{"formula": "CH3CH2CH2 on N/Ti-terminated TiN(100)", "xc": "optB88-vdW//rev-vdW-DF2", "remark": "the same calculation in rev-vdW-DF2 missed its lab check", "formation energy referenced to gas-phase CH4 and H2 [eV]": 1.69}